Computed values

r²SCAN-D4//ωB97X-D3(BJ) run on the gas-phase dissociative electron attachment e⁻ + VCpF → VF + Cp⁻ (remark: not checked against measurements) finished: thermochemical threshold at 0 K = 2.79 eV
r²SCAN-D4//ωB97X-D3(BJ) run on gas-phase dissociative ionization e⁻ + LaCp2(SiH3) → LaCp2 + SiH3⁺ + 2 e⁻ (remark: not checked against measurements) finished: thermochemical threshold at 0 K = 10.71 eV